Computed values

According to HSE06 on r2SCAN geometries, an O atom (neighbours Ga at 1.85 Å (which has 4 O), In at 2.10 Å (5 O), In at 2.18 Å (6 O); 3.98 Å from the defect) at an O vacancy (charge +2; the missing O was bonded to 3 Ga; nearest metals Ga at 2.0 Å, Ga at 2.2 Å, Ga at 2.3 Å, Ga at 3.2 Å and In at 3.5 Å) in amorphous ternary oxide containing indium and gallium in a mole ratio of 1 to 1 (remark: such values missed their lab check; a learned potential made the glass) has a ¹⁷O quadrupolar coupling constant C_Q of 6.58 MHz and a ηQ of 0.35.
According to r2SCAN, a Zn atom (bonded to 4 O and 1 H; to 5 O without the defect; 1.77 Å from the defect) at interstitial H (charge -1; as H on metal; nearest metals Zn at 1.8 Å, Zn at 1.8 Å, Zn at 2.5 Å, Zn at 2.7 Å and In at 3.0 Å) in a-In–Ga–Zn–O with cation ratio In:Ga:Zn = 1:1:2 (remark: such values missed their lab check; a learned potential made the glass; usually not the lowest form at this charge) has a C_Q(⁶⁷Zn) of 18.0 MHz and a ηQ of 0.63.
At the rev-vdW-DF2 level, the reaction Pt(cod)* + O* → Pt* + cyclo[CH(O)CH₂CH₂CHCHCH₂CH₂CH]* on Pt(111) (cod: 1,5-cyclooctadiene) (remark: this method puts whole depositions too far uphill) shows a reaction energy relative to isolated adsorbed species, without coadsorbate interactions of 1.38 eV.
At the rev-vdW-DF2//r2SCAN+rVV10 level, the etch step (*Si)2SiI2 → the surface without it + SiI2(g) (SiI2 leaving; once the site has reacted with 1 HI) on Si(111), with one H on each top Si atom (1.15 nm² cell) (remark: r2SCAN+rVV10 missed its lab check on desorption) shows a rxn energy (to sep. products) of 2.61 eV.
At the DD-RSH-CAM level, Ruᵢ in WO₃ [P2₁/c, monoclinic] shows a nearest-neighbour distance dNN of Ru (neighbour: O), charge +6 of 1.84 angstrom, a nearest-neighbour distance dNN of Ru (neighbour: O), charge +5 of 1.92 angstrom, a nearest-neighbour distance dNN of Ru (neighbour: O), charge +4 of 1.91 angstrom, a nearest-neighbour distance dNN of Ru (neighbour: O), charge +3 of 1.95 angstrom, a nearest-neighbour distance dNN of Ru (neighbour: O), charge +2 of 2.01 angstrom and a nearest-neighbour distance dNN of Ru (neighbour: O), charge +1 of 2.00 angstrom.
At the HSE06 level, Li_Al–Ca_Al in wurtzite AlN (charge 0, spin 1/2, about C1 symmetry, nucleus: Al with 4 N at 1.84 to 1.96 Å, 2.79 Å from the atom with the most spin) shows a ²⁷Al quadrupolar coupling constant of 11.5 MHz, a quadrupolar asymmetry parameter ηQ of 0.21, a Voronoi spin population of the atom of 0.004 electrons, a s-projected spin magnetization within the atom's PAW sphere of -0.001 electrons and an atomic d spin population ρd (PAW sphere) of 0.003 electrons.
At the PBEsol + non-self-consistent spin-orbit coupling on rescaled r2SCAN geometries level, a free-standing 0.81 nm thick (112) film of Pt2Si [I4/mmm] (4 atomic layers) shows a N(EF) of 0.390 states/(eV atom).
At the r2SCAN ΔSCF on r2SCAN+rVV10 geometries level, a C atom (in C2H3O2; bonded to 3 H and C) of reacted acetic acid (split into C2H3O2 (on Si) and H (on N)) on bare β-Si3N4(10-10) (coverage 0.76 per nm²) (remark: not checked against measurements; other products may be lower) shows an initial-state contribution to the C 1s core-level shift relative to C bonded to 3 H and C in gas-phase AcOH of 2.11 eV.
According to r2SCAN+rVV10, polar orthorhombic (Pca21) Hf₀.₅Zr₀.₅O₂ (epitaxially strained to the (011) plane of the polar phase at 0% biaxial strain, in its own lowest-energy orientation, single Hf₁₆Zr₁₆O₆₄ SQS) has a mean atomic charge of Hf from Bader analysis of 2.73 e, a mean atomic charge of Zr from Bader analysis of 2.69 e and a mean atomic charge of O from Bader analysis of -1.36 e.
At the harmonic transition-state theory on RPBE//rev-vdW-DF2 level, the reaction Ti(CH3)2Cp2* → Ti(CH3)2(Cp)* + (Cp)* on Si-terminated C54-TiSi2(111) precovered with 2.8 (Cp) per nm² (surface cell area 1.82 nm²) (remark: may be too fast, as any rise to the separated fragments isn't counted; the reactant is unbound in this method, so this means little) shows a 200 °C forward rate constant, log10(k/s⁻¹) of -17.0, a 300 °C forward rate constant, log10(k/s⁻¹) of -11.9 and a 400 °C forward rate constant, log10(k/s⁻¹) of -8.3.
At the r2SCAN+rVV10 level, the 6-cation-layer free-standing (101̄0) slab of hexagonal wurtzite ZnO (P63mc) (unterminated 2×1 slab cell, 34 Å², 1 Be replacing Zn, dopants in the middle of the slab) (remark: not checked against measurements; the k-mesh can miss a band edge) shows a surface ionization potential on the side where the vacuum level lies higher of 5.98 eV, a surface ionization potential on the side where the vacuum level lies lower of 5.89 eV, an electron affinity χ on the side with the higher vacuum level of 4.80 eV, an electron affinity χ at the face with the lower vacuum level of 4.71 eV and a calculated energy gap (counting any surface states) of 1.18 eV.
At the rev-vdW-DF2 level, the reaction MoHCp(CO)3* → MoCp(CO)3* + H* on Mo(110) precovered with 9.1 CO per nm² (surface cell area 1.75 nm²) (remark: this method missed its lab check on clean surfaces' barriers) shows an activation energy (Ea) relative to the adsorbed reactant state of 0.10 eV and a difference in gas-referenced transition-state energy between the covered and clean surfaces (covered − clean) of 1.42 eV.
According to LAK on r2SCAN geometries, a Zn atom (bonded to 4 O; 2.42 Å from the defect) at interstitial H (charge +1; as a hydroxyl; nearest metals Zn at 2.4 Å, Zn at 2.4 Å, Zn at 2.6 Å, Zn at 2.6 Å and In at 2.7 Å) in amorphous ternary oxide containing indium and zinc in a mole ratio of 1 to 5 (remark: such values missed their lab check; a learned potential made the glass) has a C_Q(⁶⁷Zn) of -14.4 MHz.
At the HISS + transition-state theory with a kT/h prefactor level, a Si dangling bond (backed by three Si) near the interface of Al2O3 on Si(001) (0.5 Å into the Si from interface 2, the lower (001) face of Si against Al2O3, total charge 0, reaction: Si-H + H2O → Si-OH + H2) (remark: one path at one site in one model; not checked against measurements) shows a log10(k_reverse [s⁻¹]) at 125 °C, incl. ZPE of -16.5 and a log10(k_reverse [s⁻¹]) at 400 °C, incl. ZPE of -4.2.
At the BEEF-vdW on rescaled rev-vdW-DF2 geometries level, substitutional Ru on the Ta site 3.3 Å below the N-terminated ε-TaN(101̄1) surface (remark: the same calculation in rev-vdW-DF2 missed its lab check on pure metals) shows a Ru-for-Ta substitution energy vs. solid ruthenium and tantalum of 2.88 eV.
At the LAK on r2SCAN geometries level, an O atom (bonded to 3 In and 1 Zn at 1.94 to 2.35 Å) (the higher in coupling of 2 such) in amorphous ternary oxide containing indium and zinc in a mole ratio of 2 to 1 (pristine structure from quench run 3) (remark: such values missed their lab check; a learned potential made the glass) shows a ¹⁷O quadrupolar coupling constant C_Q of 1.79 MHz.